{"formula": "Pb2LaNaO6", "sg": "P4/mmm", "xc": "GGA-PBEsol", "density of states N(E) averaged over approximately EF ± 0.2 eV [states/eV per atom]": 0.184}
{"formula": "CoFe7", "sg": "R-3m", "xc": "HSE", "density of states N(E) averaged over approximately EF ± 0.2 eV [states/eV per atom]": 0.391, "spin polarization P close to the Fermi level [%]": -49.59, "maximum spin magnetic moment on a single atom [μ_B]": 3.185}
{"formula": "GaAu2PdSc4", "sg": "R-3m", "xc": "WC", "density of states N(E) averaged over approximately EF ± 0.2 eV [states/eV per atom]": 0.732}
{"formula": "LiOsSb2O6", "sg": "R3", "case": "on the lattice of LiOsBi2O6", "xc": "GGA-PBEsol", "density of states N(E) averaged over approximately EF ± 0.2 eV [states/eV per atom]": 0.544}